Task: estimate the DFT-PBEsol result for La2NiP (Pnma).
Answer: formation energy per atom -0.94 eV atom⁻¹

Task: estimate the MACE-MPA-0 (machine-learned potential) result for MoPd₄ (R-3m).
Answer: formation energy per atom -0.04 eV atom⁻¹

Q: What does r²SCAN+rVV10 give for V₃C (Cmcm) (remark: doubtful: it includes the strain energy of another functional's geometry)?
A: The formation energy per atom is -0.43 eV atom⁻¹.

Task: estimate the DFT-r2SCAN result for Ti₂TaAl (P4/mmm).
Answer: formation energy per atom -0.23 eV atom⁻¹

Task: estimate the DFT (LDA) result for FeGaAl (Pmmm).
Answer: formation energy per atom -0.33 eV atom⁻¹

Task: estimate the PET-OMat-S (machine-learned potential) result for NbNi₂ (Fd-3m).
Answer: formation energy per atom -0.18 eV atom⁻¹

Q: What does PET-OMAD-S+D3(BJ) (machine-learned potential) give for Bi4SSe3Te2 (R3m)?
A: The formation energy per atom is -0.33 eV atom⁻¹.

Task: estimate the SevenNet-0 (machine-learned potential) result for VMn₂ (I4/mmm).
Answer: formation energy per atom -0.17 eV atom⁻¹

Q: What does r²SCAN+rVV10 give for InFeI₃ (C2/m)?
A: The formation energy per atom is -0.60 eV atom⁻¹.

Q: What does PET-OMat-S (machine-learned potential) give for Cd2LaAuTe4 (P2/m)?
A: The formation energy per atom is -0.56 eV atom⁻¹.

Task: estimate the AM05 result for ZnLi₇ (Fm-3m).
Answer: formation energy per atom 0.00 eV atom⁻¹

Task: estimate the vdW-DF result for As₃SbSTe₅ (R3m) (remark: doubtful: it includes the strain energy of another functional's geometry).
Answer: formation energy per atom 0.08 eV atom⁻¹

Q: What does DFT-HSE06 give for CdPbBiSb (I2₁2₁2₁) (remark: doubtful: it includes the strain energy of another functional's geometry)?
A: The formation energy per atom is 0.05 eV atom⁻¹.

Q: What does DFT (LDA) give for Li₃Ga (Fm-3m) (remark: doubtful: it includes the strain energy of another functional's geometry)?
A: The formation energy per atom is -0.23 eV atom⁻¹.

Task: estimate the SCAN result for HfZr₂PtTe₈ (P2/m) (remark: doubtful: it includes the strain energy of another functional's geometry).
Answer: formation energy per atom -0.78 eV atom⁻¹

Task: estimate the DFT-r2SCAN result for BaWSe₃ (Pm-3m).
Answer: formation energy per atom -0.90 eV atom⁻¹

Q: What does DFT-PBEsol give for Sc6Bi4SeS (C2)?
A: The formation energy per atom is -1.04 eV atom⁻¹.

Task: estimate the r²SCAN+rVV10 result for MnRhCoAl (F-43m).
Answer: formation energy per atom -0.59 eV atom⁻¹

Q: What does BEEF-vdW give for MgCd₅S₆ (C222)?
A: The formation energy per atom is -0.83 eV atom⁻¹.

Q: What does DFT-PBEsol give for Ge₇S₆Se (R-3)?
A: The formation energy per atom is -0.26 eV atom⁻¹.

Task: estimate the DFT-PBEsol result for HfAg5 (P4/mmm).
Answer: formation energy per atom 0.01 eV atom⁻¹

Q: What does rVV10 give for CCl₃F₃Sn (C2/m)?
A: The formation energy per atom is -1.28 eV atom⁻¹.

Q: What does MACE-MPA-0 (machine-learned potential) give for SrLaAlO₄ (strontium lanthanum aluminate) (I4mm)?
A: The formation energy per atom is -3.31 eV atom⁻¹.

Q: What does DFT-PBEsol give for Sc₆Ga₂N (Fm-3m)?
A: The formation energy per atom is -0.83 eV atom⁻¹.